{"compound": "Sr2ZrPbO6", "space_group": "Fm-3m", "method": "PBEsol", "remark": "doubtful", "hole conductivity effective mass (directional harmonic mean) [m_0]": 1.252}
{"compound": "B4SbAs2P", "space_group": "P-42m", "method": "PBE", "hole conductivity effective mass (directional harmonic mean) [m_0]": 0.245, "G_H [GPa]": 116.4, "VRH Young's modulus [GPa]": 267.5, "stiffness matrix element C11 [GPa]": 252.7, "stiffness matrix element C12 [GPa]": 64.05}
{"compound": "LaYAl2O6", "space_group": "P4/mmm", "method": "r2SCAN", "remark": "doubtful", "hole conductivity effective mass (directional harmonic mean) [m_0]": 0.856}
{"compound": "Ba3PbSn4O12", "space_group": "Pmm2", "method": "PBE", "remark": "doubtful", "hole conductivity effective mass (directional harmonic mean) [m_0]": 2.119}
{"compound": "SnWO5", "space_group": "Pm", "system": "+3.6% shear strain between [100] and [010]", "method": "LDA", "remark": "doubtful: the cells may differ in a second way, such as a distortion that only some of them made, so their differences needn't come from the stated change", "hole conductivity effective mass (directional harmonic mean) [m_0]": 2.215}
{"compound": "In2TeSe", "system": "sheet, +2% biaxial strain in its plane", "method": "SCAN", "hole conductivity effective mass (directional harmonic mean) [m_0]": 0.646}
{"compound": "ordered In0.75Ga0.25P", "space_group": "R3m", "system": "(0001)-plane biaxial strain: -2.4%", "method": "PBEsol+D3(BJ)", "hole conductivity effective mass (directional harmonic mean) [m_0]": 0.177, "energy difference ΔE with respect to the unstrained lattice [meV/atom]": 13.04, "average of the two in-plane principal stresses (tension taken as positive) [GPa]": -3.783}
{"compound": "ordered Mg0.5Zn0.5Ir2O4", "space_group": "F-43m", "method": "PBEsol", "remark": "doubtful", "hole conductivity effective mass (directional harmonic mean) [m_0]": 3.579}
{"compound": "GeBi3SbTe7", "space_group": "P3m1", "system": "P = 1 GPa", "method": "rev-vdW-DF2", "hole conductivity effective mass (directional harmonic mean) [m_0]": 0.054}
{"compound": "cubic PbHfO3", "system": "P = 6 GPa", "method": "LDA", "remark": "doubtful", "hole conductivity effective mass (directional harmonic mean) [m_0]": 0.460}
{"compound": "ordered Cd0.25Mg0.25Zn0.5Se", "space_group": "P-42m", "system": "(110)-plane biaxial strain: +0.8%", "method": "PBE", "hole conductivity effective mass (directional harmonic mean) [m_0]": 0.273, "energy difference ΔE with respect to the unstrained lattice [meV/atom]": 0.819, "average of the two in-plane principal stresses (tension taken as positive) [GPa]": 0.726}
{"compound": "Cd3Mg4O7", "space_group": "Imm2", "method": "mBJ", "hole conductivity effective mass (directional harmonic mean) [m_0]": 1.806}
{"compound": "MnZrO3", "space_group": "R-3", "method": "PBEsol", "remark": "doubtful", "hole conductivity effective mass (directional harmonic mean) [m_0]": 3.562}
{"compound": "AlBN2", "space_group": "P-6m2", "method": "PBE+D3", "remark": "doubtful", "hole conductivity effective mass (directional harmonic mean) [m_0]": 1.943}
{"compound": "SbSBr", "space_group": "Pnma", "system": "same cell size and shape as SbSI", "method": "r2SCAN+D3(BJ)", "remark": "doubtful", "hole conductivity effective mass (directional harmonic mean) [m_0]": 1.067}
{"compound": "Ba2BiTaO6", "space_group": "R-3", "system": "(0001)-plane biaxial strain: -1%", "method": "vdW-DF2", "hole conductivity effective mass (directional harmonic mean) [m_0]": 0.474, "energy difference ΔE with respect to the unstrained lattice [meV/atom]": 2.252, "average of the two in-plane principal stresses (tension taken as positive) [GPa]": -2.113}